Simulation summary

| crystal | system | theory | result |
|---|---|---|---|
| molybdenum diselenide (MoSe₂) | atomically thin sheet | LDA | formation energy -0.7 eV/atom |
| WSeTe | atomically thin sheet, two layers, parallel, Te over Se | vdW-DF-C09 | computed smallest direct gap 0.772 eV |